Calculated properties

corundum (Al2O3), germanium–chlorine defect pair (GeAl–ClO), charge 0, atom: Al with 5 O at 1.79 to 2.01 Å and 1 Cl at 2.13 Å, 2.1 Å from the defect
functional: HSE06 ΔSCF on r²SCAN geometries
remark: such values missed their lab check, which had only other elements
core-level Al 2p binding-energy shift (relative to the perfect crystal): 0.01 eV

Al0.25Ga0.75N(0001) with an overlayer of Al2O3, Al atom (bonded to 5 O at 1.81 to 1.97 Å; 2.1 Å from the defect's centre; 1.8 Å into the amorphous Al2O3 from the interface at the Ga face (0001) of Al0.25Ga0.75N) at an O vacancy (charge 0; 0.8 Å into the amorphous Al2O3 from the interface at the Ga face (0001) of Al0.25Ga0.75N) in a stack
functional: HSE06 ΔSCF
remark: atoms' shifts narrowly missed their lab check; one small model of the interface; the glass has partly ordered; the frozen core made Al's shifts 12% off in test molecules; includes this model's interface dipole
core-level Al 2p binding-energy shift (relative to the mean line inside the Al0.25Ga0.75N without the defect): 1.07 eV

HfO2 (amorphous) contacted on both sides by Ti3AlC(001), Al atom (bonded to 1 O at 2.01 Å and 8 Ti at 2.74 to 3.12 Å; in the electrode's outer plane) in a stack
functional: LAK ΔSCF on r²SCAN geometries
remark: atoms' shifts narrowly missed their lab check; one small model of the interface; the stack's own moments are left out; the frozen core made Al's shifts 12% off in test molecules
core-level Al 2p binding-energy shift (relative to the mean line inside the electrode): 0.37 eV

a-Al2O3-coated MoS2 monolayer, Al atom (bonded to 1 F at 1.66 Å and 3 O at 1.74 to 1.81 Å; bonded to the added F; 1.9 Å into the amorphous Al2O3 from the interface) at an O dangling bond (backed by one Al) with F in place of the O (charge 0; 0.8 Å into the amorphous Al2O3 from the interface) in a stack
functional: PBEsol ΔSCF on HSE06+D3(BJ) geometries
remark: atoms' shifts narrowly missed their lab check; one small model of the interface; the frozen core made Al's shifts 12% off in test molecules
core-level Al 2p binding-energy shift (relative to the mean line inside the amorphous Al2O3 without the defect): 0.82 eV
initial-state part of the Al 2p shift (relative to the mean line inside the amorphous Al2O3 without the defect): 0.70 eV
final-state (screening) part of the Al 2p shift (relative to the mean line inside the amorphous Al2O3 without the defect): 0.12 eV

monoclinic Ga2O3, oxygen–aluminum defect pair (O_i–Al_Ga), charge 0, on the Ga site with 6 O at 1.94 to 2.07 Å and the O site with 3 Ga at 1.84 to 1.94 Å, atom: Al with 6 O at 1.84 to 2.02 Å, part of the defect
functional: PBEsol ΔSCF on r²SCAN geometries
remark: such values missed their lab check, which had only other elements
core-level Al 2p binding-energy shift (relative to Al on Ga's site at charge 0): 0.00 eV

Al2O3 on As-terminated In0.5Ga0.5As(001), Al atom (bonded to 3 O at 1.81 to 1.85 Å and 1 As at 2.43 Å; 1.1 Å into the amorphous Al2O3 from the interface) in a stack
functional: r²SCAN ΔSCF on HSE06 geometries
remark: atoms' shifts narrowly missed their lab check; one small model of the interface; the alloy is an ordered stand-in; the frozen core made Al's shifts 12% off in test molecules
core-level Al 2p binding-energy shift (relative to the mean line inside the amorphous Al2O3): -1.23 eV

bilayer of a-Al2O3 on top of a-InGaZnO4, Al atom (bonded to 1 F at 1.73 Å and 3 O at 1.74 to 1.75 Å; bonded to the added F; 3.7 Å into the amorphous Al2O3 from the interface) at an O vacancy with added F (charge +1; 2.3 Å into the amorphous Al2O3 from the interface) in a stack
functional: PBEsol ΔSCF on HSE06 geometries
remark: atoms' shifts narrowly missed their lab check; one small model of the interface; the frozen core made Al's shifts 12% off in test molecules
core-level Al 2p binding-energy shift (relative to the same atom without the defect): 0.64 eV
initial-state part of the Al 2p shift (relative to the same atom without the defect): 0.52 eV
final-state (screening) part of the Al 2p shift (relative to the same atom without the defect): 0.12 eV

Al2O3 on In-terminated InAs(001), Al atom (bonded to 4 O at 1.69 to 1.85 Å; 1.8 Å into the amorphous Al2O3 from the interface) in a stack
functional: HSE06 ΔSCF
remark: atoms' shifts narrowly missed their lab check; one small model of the interface; the frozen core made Al's shifts 12% off in test molecules
core-level Al 2p binding-energy shift (relative to the mean line inside the amorphous Al2O3): -0.17 eV

wurtzite AlN [P63mc], Mo on Al's site, charge +3, atom: Al with 4 N at 1.86 to 2.02 Å, 3.2 Å from the defect
functional: PBEsol ΔSCF on r²SCAN geometries
remark: such values missed their lab check, which had only other elements
core-level Al 2p binding-energy shift (relative to the perfect crystal): 1.62 eV

β-Si3N4, oxygen–aluminum defect pair (O_i–Al_Si), charge -1, atom: Al with 4 N at 1.84 to 1.95 Å and 1 O at 1.88 Å, part of the defect
functional: PBEsol ΔSCF on r²SCAN geometries
remark: such values missed their lab check, which had only other elements
core-level Al 2p binding-energy shift (relative to Al on Si's site at charge -1): 0.23 eV

AlAs, aluminum monovacancy (VAl), charge -3, atom: Al with 4 As at 2.40 to 2.49 Å, 3.9 Å from the defect
functional: PBEsol ΔSCF on r²SCAN geometries
remark: such values missed their lab check, which had only other elements
core-level Al 2p binding-energy shift (relative to the perfect crystal): -1.00 eV

rutile GeO2, vacancy–aluminum defect pair (VO–AlGe), charge -1, atom: Al with 5 O at 1.78 to 1.86 Å, part of the defect
functional: HSE06 ΔSCF on r²SCAN geometries
remark: such values missed their lab check, which had only other elements
core-level Al 2p binding-energy shift (relative to Al on Ge's site at charge -1): 0.26 eV